Task: estimate the revTPSS result for a Pd_Rh center (next to 12 Rh) in cubic YRh7 (Fm-3m, No. 225) (1 in every 28 substituted).
Answer: substitution energy 0.27 eV